Computed values

We ran r²SCAN on Ag3AuS2 [I4_132, cubic] and found that its theoretical density is 8.32 g/cm3, its energy above the convex hull of competing phases is 3 meV atom⁻¹ and its E_coh per atom is 3.12 eV per atom. When Ag3AuS2 (uytenbogaardtite, R-3c) is measured, the density is 8.3 g/cm³. We ran r²SCAN on LaHgO2F [Pnma, orthorhombic] and found that its theoretical density is 7.00 g/cm3, its energy above the convex hull of competing phases is 105 meV atom⁻¹ and its E_coh per atom is 4.74 eV per atom. When LiAuAs2I8 [P-1] is calculated with r²SCAN, the theoretical density is 4.94 g/cm3, the energy above the convex hull of competing phases is 33 meV atom⁻¹ and the E_coh per atom is 2.09 eV per atom. We ran r²SCAN+D4 on 2H-niobium diselenide and found that its theoretical density is 6.13 g/cm3, its energy above the convex hull of competing phases is -51 meV atom⁻¹ and its density of states at the Fermi level is 0.32 per eV per atom. Experiment gives NbSe2 (P63/mmc) a density of 6.3 g/cm³ (hexagonal, 298 K). When Sr2SiSe4 [P21] is calculated with r²SCAN+rVV10, the theoretical density is 4.45 g/cm3, the energy above the convex hull of competing phases is -37 meV atom⁻¹ and the E_coh per atom is 4.41 eV per atom. When Li2InPb [Fm-3m, cubic] is calculated with PBEsol, the theoretical density is 6.92 g/cm3 and the density of states at the Fermi level is 0.29 per eV per atom. We ran r²SCAN on ScRh3Ir2 [P-3m1, trigonal] and found that its theoretical density is 14.05 g/cm3, its E_coh per atom is 6.23 eV per atom and its density of states at the Fermi level is 0.794 per eV per atom. We ran r²SCAN+rVV10 on BSeCl [Amm2, orthorhombic] and found that its theoretical density is 2.88 g/cm3 and its E_coh per atom is 4.00 eV per atom. When Cu3Ga4AsSe6 [R3, rhombohedral] is calculated with r²SCAN, the theoretical density is 5.50 g/cm3, the energy above the convex hull of competing phases is -2 meV atom⁻¹ and the E_coh per atom is 3.49 eV per atom. When Ho2TcAl [Fm-3m] is calculated with r²SCAN, the theoretical density is 8.89 g/cm3 and the density of states at the Fermi level is 0.577 per eV per atom. When TaWB2 [Amm2] is calculated with r²SCAN, the theoretical density is 14.91 g/cm3, the energy above the convex hull of competing phases is -7 meV atom⁻¹, the E_coh per atom is 7.72 eV per atom and the density of states at the Fermi level is 0.33 per eV per atom. We ran r²SCAN+rVV10 on Ba2BiVO6 [R-3, rhombohedral] and found that its theoretical density is 7.19 g/cm3, its energy above the convex hull of competing phases is 157 meV atom⁻¹ and its E_coh per atom is 5.48 eV per atom. When TiPN3 [Cc, monoclinic] is calculated with r²SCAN, the theoretical density is 3.03 g/cm3 and the E_coh per atom is 5.52 eV per atom. When CsHBr2 [Cmce] is calculated with r²SCAN+rVV10, the theoretical density is 3.37 g/cm3, the energy above the convex hull of competing phases is 28 meV atom⁻¹ and the E_coh per atom is 2.68 eV per atom. We ran vdW-DF3-opt2 on Ca2Br3F [Pnma, orthorhombic] and found that its theoretical density is 3.62 g/cm3. We ran PBEsol on rock-salt SnP [Fm-3m] and found that its theoretical density is 5.93 g/cm3 and its density of states at the Fermi level is 0.31 per eV per atom. As measured, it has a density of 5.86 g/cm³ (NaCl type, high-pressure phase quenched to ambient, powder X-ray diffraction). We ran r²SCAN+rVV10 on YPtI [R-3m] and found that its theoretical density is 7.79 g/cm3, its energy above the convex hull of competing phases is 162 meV atom⁻¹ and its E_coh per atom is 5.23 eV per atom. When Ti6Cu2Ag [I4/mmm, tetragonal] is calculated with r²SCAN+rVV10, the theoretical density is 6.15 g/cm3, the energy above the convex hull of competing phases is 0 meV atom⁻¹, the E_coh per atom is 4.64 eV per atom and the density of states at the Fermi level is 0.48 per eV per atom. When BaMgBi2 [I4/mmm, tetragonal] is calculated with r²SCAN, the theoretical density is 6.93 g/cm3, the energy above the convex hull of competing phases is 9 meV atom⁻¹, the E_coh per atom is 2.88 eV per atom and the density of states at the Fermi level is 0.17 per eV per atom. When TmPtOS2Cl [P-3m1, trigonal] is calculated with vdW-DF-cx, the theoretical density is 7.16 g/cm3. We ran vdW-DF-cx on BiPoF [R-3m, rhombohedral] and found that its theoretical density is 8.98 g/cm3. We ran r²SCAN+rVV10 on CaIn2Te4 [I-42m, tetragonal] and found that its theoretical density is 4.78 g/cm3, its energy above the convex hull of competing phases is 115 meV atom⁻¹ and its E_coh per atom is 3.23 eV per atom. When CaAl2C2 [P-3m1, trigonal] is calculated with r²SCAN, the theoretical density is 3.02 g/cm3, the energy above the convex hull of competing phases is -87 meV atom⁻¹ and the E_coh per atom is 5.26 eV per atom. We ran r²SCAN on BiCuTe2 [P3m1] and found that its theoretical density is 7.39 g/cm3, its energy above the convex hull of competing phases is 39 meV atom⁻¹ and its E_coh per atom is 2.84 eV per atom.